crystal; space group; case; functional; relative energy taking the R3m atomic ordering with 14% unlike-species pairs as zero [meV atom⁻¹]
Mg3Hg4Se7; R3m; R3m order with 29% unlike pairs; SevenNet-0 (machine-learned potential); 4.920